Calculated properties

DFT-r2SCAN predicts that Ru_i in 4H-carborundum (#186) (net spin 0 μB at charge +2 and 1 μB at charge +1) (remark: such values missed their lab check) has an emission width at 0 K (hole capture at charge +1) of 0.39 eV.

DD-PBE0 on HSE06 geometries gives the Zr_Al–Hf_Al pair in w-aluminium nitride (charge -1, spin 1/2, about Cs symmetry, nucleus: Al with 4 N at 1.83 to 1.90 Å, 3.22 Å from the atom with the most spin, mean of 2 alike) (remark: the isotropic part lacks core polarization) an isotropic ²⁷Al hyperfine coupling a of 23.3 MHz and an axial ²⁷Al hyperfine coupling b (A∥ = a + 2b) of 1.35 MHz.

rev-vdW-DF2 predicts that the dissociation of adsorbed CH3C into adsorbed CH2C and H on the Co/Si-terminated CoSi2(110) surface (remark: this method missed its lab check) has an activation barrier from the adsorbed reactant of 0.98 eV.

DD-r²SCAN gives the Li_i–C_Si pair in alpha-quartz silicon(IV) oxide (#154) (in its lowest form at each charge) (remark: not checked against measurements) a transition level above valence band (+1/0) of 7.34 eV, a pressure coefficient of the transition level's height above the valence band (+1/0) of 184 meV/GPa and a pressure coefficient of the transition level's depth below the conduction band (+1/0) of -55 meV/GPa.

r²SCAN on r²SCAN+rVV10 geometries gives heavily As-doped γ-InSe (R3m), [As] = 1.1×10²¹ cm⁻³ (6.25% of Se sites) (bulk layered crystal, periodic array of neutral dopants, site beside 3 In (in its layer's lower half, along z), at the undoped r2SCAN+rVV10 lattice, site symmetry 3m, no spin-orbit coupling) (remark: not checked against measurements; another form is close in energy, and other methods may prefer it) a number of free holes per dopant of 1.

r²SCAN+rVV10 gives P_Cd in ordered Mg0.75Cd0.25Te (#215) (an ordered alloy) a unpaired electrons (charge +2) of 1, a unpaired electrons (charge +1) of 0.0, a unpaired electrons (charge 0) of 1, a unpaired electrons (charge -1) of 0.0, a unpaired electrons (charge -2) of 1 and a unpaired electrons (charge -3) of 0.0.

DFT-HSE06 predicts that the Al_Y–Al_Y pair in cubic yttrium(III) oxide (#206) (charge +1, spin 1/2, on the Y site with 6 O at a mean 2.28 Å and the Y site with 6 O at a mean 2.28 Å, about C1 symmetry, nucleus: Y with 6 O at 2.22 to 2.38 Å, 4.68 Å from the atom with the most spin) (remark: a lower, rearranged state exists; the isotropic part lacks core polarization) has an isotropic ⁸⁹Y hyperfine coupling a of -1.79 MHz and an axial ⁸⁹Y hyperfine coupling b (A∥ = a + 2b) of -0.83 MHz.

r²SCAN+rVV10 gives DMATMS on bare TiC(100) (coverage 0.82 per nm², intact) a shortest bond from adsorbate N to surface Ti of 2.56 Å, a largest change in Si-N bond length on adsorption of 0.062 Å and a largest change in C-N bond length on adsorption of 0.028 Å.

r²SCAN on HSE06 geometries gives Be on B's site next to Si on B's site in h-BN (P63/mmc) (at the measured lattice, charge +1, spin 1/2, about C1 symmetry, nucleus: B with 3 N at 1.42 to 1.46 Å, 1.46 Å from the atom with the most spin) (remark: in a test radical the isotropic part was over 25% off the all-electron value) an isotropic ¹¹B hyperfine coupling a of -17.1 MHz and an axial ¹¹B hyperfine coupling b (A∥ = a + 2b) of 2.30 MHz.

r²SCAN ΔSCF gives the O atom (of those within 4 Å) whose 1s level changes most at an O vacancy (charge +2) in amorphous InGaZnO4 quenched at 3 K/ps (remark: not checked against measurements; a learned potential made the glass; some sites aren't minima in HSE06; some sites include a lasting rearrangement of the glass) a scatter (1σ) of the core-level O 1s binding-energy shift (over 38 sites) of 0.38 eV.

harmonic transition-state theory on optB88-vdW//rev-vdW-DF2 gives AlH(CH2CHCH2)(a) → Al(CH2CHCH2)(a) + H(a) on the Al-terminated (100) face of NiAl (remark: the same calculation in rev-vdW-DF2 missed its lab check on barriers) a log10 of the forward rate constant in s⁻¹ (200 °C) of 9.0, a log10 of the forward rate constant in s⁻¹ (300 °C) of 9.8, a log10 of the forward rate constant in s⁻¹ (400 °C) of 10.4 and a log10 of the backward rate constant in s⁻¹ (300 °C, per site at unit coverages) of 8.3.

harmonic transition-state theory on optB88-vdW//rev-vdW-DF2 gives the reaction Co(tmeda)(C2H4)Cl* → Co(tmeda)Cl* + C2H4* on Co(0001) (tmeda: tetramethylethylenediamine) (remark: the same calculation in rev-vdW-DF2 missed its lab check on barriers; a bond is so stretched that an adsorbate may be little more than its pieces; only an estimate, as no saddle converged) a log10 of the forward rate constant in s⁻¹ (200 °C) of 11.0, a log10 of the forward rate constant in s⁻¹ (300 °C) of 11.2 and a log10 of the forward rate constant in s⁻¹ (400 °C) of 11.4.

r²SCAN+rVV10//rev-vdW-DF2 predicts that the reaction AlH(CH3)* → Al(CH3)* + H* on Al/Ru-terminated RuAl(110) (remark: this method puts whole depositions too far uphill; the slab's lower magnetic state isn't used) has a reaction energy (each species adsorbed separately) of 0.07 eV.

optB86b-vdW on r²SCAN geometries gives scandium diffusion by exchange with a vacancy in TiB2 (titanium diboride) (#191) (on Ti's site, paired with a vacancy of Ti) (remark: the same calculation in r2SCAN missed its lab check; may not be converged with the cell's size) an activation energy of diffusion at a fixed vacancy concentration of 6.05 eV.

DFT-HSE06 gives a substitutional vanadium impurity at the titanium site in tetragonal strontium titanium oxide (#140) (charge 0, spin 1/2, about C1 symmetry, nucleus: O with 1 Ti at 1.89 Å, 1 V at 1.99 Å and 2 Sr at 2.68 to 2.74 Å, 1.99 Å from the atom with the most spin, mean of 2 alike) (remark: some of the distortion may be the host's own) a principal ¹⁷O hyperfine value (smallest in size) of -3.00 MHz, a principal ¹⁷O hyperfine value (middle in size) of 5.27 MHz, a principal ¹⁷O hyperfine value (largest in size) of 6.36 MHz and a core-polarization part of the isotropic ¹⁷O hyperfine coupling of 0.83 MHz.

DFT-PBEsol gives Ni2Si (Pnma) (Co2Si-type structure, axes b < a < c, in tension along [100], other stresses relaxed) a true tensile stress (at 8.8% tensile strain) of 5.82 GPa and a true tensile stress (at 10% tensile strain) of 5.52 GPa.

r²SCAN+rVV10 gives a cluster of 3 Nb atoms on the clean β-Si3N4(0001) surface (lowest form found, unreacted with the surface) (remark: this method missed its lab check; a much lower form may have been missed; rests on an intact structure that is metastable against reacting with the surface; the surface is metastable, as it has a lower form) a binding energy per atom against isolated adatoms (positive if bound) of -0.45 eV.

DFT-r2SCAN predicts that InSb (F-43m) at a substitutional Sn doping level of 2.3×10²⁰ cm⁻³ (In-site dopant fraction x = 1.56%) (periodic array of neutral dopants, at the undoped r2SCAN+rVV10 lattice, no spin-orbit coupling) (remark: not checked against measurements) has a band velocity relative to the undoped band's (corrected for the array's band folding, at the Fermi surface) of 1.01, a spectral weight kept by the unfolded band (at the Fermi surface) of 96 %, a share of the band on Sn (at the Fermi surface) of 2.8 % and a share of the band on the replaced atom before doping (at the Fermi surface) of 0.8 %.

r²SCAN+rVV10 gives a wurtzite-structured Al0.75Y0.25N(0001) thin film with hafnium (0001) top and bottom electrodes shorted together (8 cation planes thick, ordered alloy with zigzag chains of the rarer cation, hcp Hf strained to fit the film, single domain) (remark: the same calculation in HSE06 missed its lab check; the electrode is strained by up to 5.0%; an interface reacted) an electron barrier (interface that the polarization points away from) of 0.42 eV, an electron barrier (interface that the polarization points toward) of 0.96 eV, a hole barrier (interface that the polarization points away from) of 2.88 eV and a hole barrier (interface that the polarization points toward) of 2.33 eV.

DFT-r2SCAN predicts that GaAlAs2:Si (P-4m2, [Si] = 3.4×10²⁰ cm⁻³, 1.56% of As sites) (ordered alloy, periodic array of neutral dopants, at the undoped r2SCAN lattice) (remark: not checked against measurements) has a change from spin-orbit coupling in the Fermi level's depth in the band (undoped host with as many holes in rigid bands) of 0.074 eV.

DFT-r2SCAN gives cleavage through a sheet of S on Cu sites in the (111) plane of Cu (copper) (#225) (18.09 S per nm² or 1 per primitive cell of the plane, neutral cell, cut between atomic planes 2.06 Å apart) (remark: not checked against measurements) a relaxed work of separation (both faces together) of 0.927 J/m².

DD-r²SCAN gives the H_i–V_Ga pair in beta-gallia (on the Ga site with 4 O neighbours at a mean 1.84 Å, net spin 2 μB at charge +2 and 1 μB at charge +1) (remark: the same atoms are lower as another defect; the carrier changes its orbital on the way; one vibration describes it poorly; the host also self-traps holes; such barriers missed their lab check, and real ones can be far lower) a Marcus capture barrier (hole capture at charge +1) of 0.02 eV.

ωB97M-V//ωB97X-D3(BJ) gives gaseous Ti(NMe2)3(OSiH3) (name: tris(dimethylamido)(siloxo)titanium) a change in the cation's energy on relaxing from the neutral's geometry of -0.88 eV.

HSE06 on r²SCAN geometries gives an In atom (bonded to 6 O; 3.84 Å from the defect) at an O vacancy with one H 4.0 Å away (charge -1; as H on metal; the missing O was bonded to 2 In and 2 Zn; the metals nearest to the vacant site are In at 1.3 Å, In at 1.7 Å, In at 2.8 Å, Zn at 3.8 Å and Ga at 3.8 Å) in a-InGaZnO (In:Ga:Zn = 3:1:2) (remark: such values missed their lab check, which had only other elements; a learned potential made the glass; metals trap two of the electrons, and in HSE06 such forms are almost never as stable as charge +1) a quadrupole coupling C_Q of ¹¹⁵In of -170 MHz.

rev-vdW-DF2 gives CH3CC on Si-terminated MnP-type RhSi(011) (cell axes b < a < c) pre-covered with 15.2 Si/nm² (1.58 nm² cell) a net Bader charge on the adsorbate of -2.86 e, a work function change on adsorption of -0.05 eV and a highest harmonic wavenumber of the adsorbate of 2982 cm-1.

r²SCAN+rVV10 gives SiF4 adsorbed on bare Ta(110) (coverage 0.81 per nm², reacted: split into SiF3 (on Ta) and F (on Ta), 1 Si-F bond opened) (remark: this method missed its lab check; other products may be lower) a reactive adsorption energy from the gas (negative if exothermic) of -2.19 eV.

rev-vdW-DF2 predicts that θ-CuAl2(101), Al/Cu-terminated, covered by an atomic C adlayer (1.41 nm² cell) (remark: not checked against measurements; the surface itself rearranges; may be far too high, as forms that rebuild the surface were set aside) has a mean formation energy per adsorbate (8.5 per nm², against CH4(g) and H2(g)) of 2.00 eV.

HSE06 on r²SCAN geometries gives an H atom (neighbours Ga at 1.73 Å (which has 4 O), In at 2.04 Å (5 O); nearest O at 2.60 and 2.83 Å) at an O vacancy holding two H (charge +2; as one H on metal and a hydroxyl; the missing O was bonded to 1 In, 1 Ga and 1 Zn; nearest metals Ga at 2.0 Å, In at 2.2 Å, Zn at 2.2 Å, Ga at 3.2 Å and Ga at 3.8 Å) in a-InGaZnO (In:Ga:Zn = 1:4:1) (remark: such values missed their lab check, which had only other elements; a learned potential made the glass) a quadrupole coupling C_Q of ²H of 0.056 MHz and a field-gradient asymmetry η of 0.25.

ωB97X-D3(BJ) predicts that the reactant complex of the gas-phase protolysis Ta(CH3O)4(OH) + H2O → Ta(CH3O)3(OH)2 + CH3OH (singlet) has a Ta-O distance (bond that the reaction breaks) of 1.92 Å, a Ta-O Mayer bond order (bond that the reaction breaks) of 1.07, a H-O distance (bond that the reaction breaks) of 0.97 Å, a H-O Mayer bond order (bond that the reaction breaks) of 0.96, a Ta-O distance (bond that the reaction forms) of 2.40 Å and a Ta-O Mayer bond order (bond that the reaction forms) of 0.34.

RPBE predicts that in-plane Mg diffusion in the Σ5 (310)/[001] symmetric tilt GB of BCC Mo (remark: the same calculation in r2SCAN missed its lab check) has an energy of the substitutional Mg above the most stable state of Mg there of 0.00 eV, an energy of the pair of substitutional Mg and a vacancy on Mo sites above the most stable state of Mg there of 1.00 eV and an energy of the Mg interstitial or interstitialcy above the most stable state of Mg there of 1.85 eV.

ωB97X-D3(BJ) predicts that the transition state of the gas-phase ligand exchange TiH(CH3)Cl2 + SiH4 → TiH2(CH3)Cl + SiH3Cl (singlet path) has a Si-Cl distance (forming bond) of 2.15 Å and a Si-Cl Mayer bond order (forming bond) of 0.84.

DFT-r2SCAN gives P substituting for W at the coincidence interface of tetragonal WSi2(110) with N-terminated TiN(111) (substituting on the most open W site, one solute atom per 0.71 nm², matched at 4:9 surface cells, rotated by 0.2°, TiN strained by 1.2% and 0.4%) (remark: not checked against measurements; an idealized interface, with no sites tried inside the TiN) a segregation energy from a substitutional site in bulk WSi2 (negative if bound) of -1.63 eV.